The Cs_Re + Re_Cs antisite pair in Cs3Re3S4I4 (Fm-3m) (charge: 0) was studied in r2SCAN+rVV10 (remark: ends as another defect, in which an exchanged atom lies far from the site that it was given), where its formation energy of a pair of neighbouring anti-site defects equals 10.28 eV.
Within r2SCAN with HSE06 band edges, Sn on In's site in BaLa2In2O7 (P42/mnm) (remark: further charges may be stable) is found to have an unpaired-electron count n_unp at a net charge of +1 of 0.00 and an unpaired-electron count n_unp at a net charge of 0 of 1.
Within r²SCAN, a (100)-oriented surface of yttrium diselenide (YSe2) (P2_1/c) (top layer a half layer of Se, then Y) is found to have a direction-averaged surface stress (tensile positive) of 1.2 N/m.
The Ti-C pair (Ti_Si–C_i) in 4H-silicon carbide was studied in r²SCAN, where its metastable (+2/+1) double donor level above the valence band equals 0.64 eV and its metastable (+1/0) donor level above the valence band equals 0.71 eV.
The (11-1) surface of Ca2NbN3 (C2/c) (ending in half a plane of Ca2N2 over CaNb, from the bulk band edges) was studied in r²SCAN, where its conduction band minimum below the vacuum level equals 1.65 eV.
Within r²SCAN, a (100)-oriented surface of lithium cuprate (Li2CuO2) (C2/m) (top layer Li, then O) is found to have a filled surface-state position with respect to the VB maximum of 0.36 eV and a direction-averaged surface stress (tensile positive) of 1.2 N/m.
ThS2Br2 (C2/m) was studied in r2SCAN+rVV10, where its calculated monolayer energy gap equals 2.68 eV, its calculated Eg,dir (monolayer) equals 2.69 eV and its calculated SOC-included band gap Eg of the monolayer equals 2.69 eV.
Within HSE06, a Cd-on-In antisite defect (Cd_In) in CdInPSe (R3m) is found to have a (0/−1) acceptor level above the valence band of 0.05 eV and a (0/−1) acceptor level below the conduction band of 1.31 eV.